Pd6Ni2AgSn3 (No. 12) by BLYP (remark: doubtful: it includes the strain energy of another functional's geometry) => formation energy per atom -0.13 eV/atom
Hg2Mn2STe3 (Pmmm) by MACE-MPA-0 (machine-learned potential) => formation energy per atom -0.07 eV/atom
Ni2Cu7Sn3 (No. 44) by HSE => formation energy per atom -0.08 eV/atom
Pd2Te (No. 194) by GGA-PBEsol => formation energy per atom -0.24 eV/atom
Ti3C2 (No. 164) by r²SCAN => formation energy per atom -0.90 eV/atom
RhTeBr (No. 156) by HSE (remark: doubtful: it includes the strain energy of another functional's geometry) => formation energy per atom -0.69 eV/atom
WV3O8 (No. 65) by GGA-PBEsol => formation energy per atom -2.38 eV/atom
Sc4FeZnAlGa (No. 160) by r²SCAN => formation energy per atom -0.38 eV/atom
TaRh2Al (No. 123) by r²SCAN => formation energy per atom -0.86 eV/atom
CaAlF6 (Fm-3m) by r2SCAN-L => formation energy per atom -3.28 eV/atom
Sr2SiS4 (No. 11) by WC (remark: doubtful: it includes the strain energy of another functional's geometry) => formation energy per atom -1.63 eV/atom
Mg7Se5Te2 (R3m) by r²SCAN => formation energy per atom -1.33 eV/atom
Ag2CdGeSeTe3 (No. 40) by r²SCAN => formation energy per atom -0.24 eV/atom
ScAgCu4 (F-43m) by r²SCAN => formation energy per atom -0.21 eV/atom
NiInSn (No. 160) by GGA-PBEsol => formation energy per atom 0.04 eV/atom
AgAu2Sn (Cmc21) by rev-vdW-DF2 (remark: doubtful: it includes the strain energy of another functional's geometry) => formation energy per atom -0.03 eV/atom